DFT results

rev-vdW-DF2 run on an adlayer of atomic Al on Al-terminated Al3Ta(110), 1.4 nm² cell (remark: not checked against measurements) finished: mean formation energy per adsorbate (0.7 per nm², against Al(s)) = 0.25 eV, mean formation energy per adsorbate (17.2 per nm², against Al(s)) = -0.03 eV
optB88-vdW//rev-vdW-DF2 run on the reaction Ti(NH3)CpCl2* → TiCpCl2* + NH3* on N/Ti-terminated TiN(100) (remark: this method puts whole depositions too far uphill) finished: reaction energy (each species adsorbed separately) = -0.89 eV